DFT results

At the r2SCAN+rVV10 level, the (010) surface plane of Sr2Hg4Nb3O10 (space group Cmmm) shows a surface energy of 0.33 J/m².

According to r2SCAN meta-GGA, the (031) surface plane of Hf2Ta6MoSn3 (space group Cccm) has a surface energy of 1.85 J/m².

At the r2SCAN+rVV10 level, the (11-20) surface plane of Mg4InGa3Sb4Se4 (space group P3m1) shows a surface energy of 0.60 J/m².

At the DFT (PBEsol) level, the (111) surface of Y6Al2O (space group Fm-3m) shows a surface energy of 1.13 J/m².